Calculated properties

HSE06 gives Ba$_3$AsPS$_8$ (P3m1) (remark: doubtful: it includes the strain energy of another functional's geometry) an energy of mixing from Ba3P2S8 and Ba3As2S8 in the P-3m1 structure of 1.959 meV/atom.
r2SCAN gives the (1 0 0) PtZn$_3$ surface (Pmmn) (8.7 Å thick) a density of states within about 0.2 eV of the Fermi level of 0.316 states/eV per atom.
HSE06 gives the (11-20) surface of InB3N4 (P3m1) (6.9 Å film) a surface energy of -0.90 J/m2.
PBEsol predicts that a neutral Ti monovacancy ($\mathrm{V_{Ti}}$) in Ti$_2$RuB$_2$ (P4/mbm) (30 atoms per supercell, pure elements as reference) has a formation energy of 5.49 eV.